RuNi4(110) in I4/m, tetragonal, film 4.0 angstroms in thickness by r2SCAN+rVV10 → workfunction 4.66 eV
Rh2NiAl(110) in Fm-3m, cubic, film 10.4 angstroms in thickness by GGA-PBEsol → workfunction 4.98 eV
Ru2Ni2Cu3 in R3m, (11-20) surface, 6.4 Å film by HISS (remark: doubtful) → workfunction 4.32 eV
BaPtZn(11-20) in P6_3/mmc, hexagonal, film 4.4 angstroms in thickness by GGA-PBEsol (remark: doubtful) → workfunction 2.58 eV